Simulation summary

Q: What does PBEsol give for chalcopyrite copper gallium disulfide in I-42d?
A: The E_form is -0.62 eV atom⁻¹.

Task: estimate the r²SCAN result for C5 Mo2 Ti1 W2 in P3m1.
Answer: density 10.63 g/cc, mean nearest-neighbour (NN) spacing 2.179 Å, lattice parameter a 2.926 Å, cell length c 14.06 Å and average nearest-neighbor distance at the 6-coordinate Ti site 2.228 Å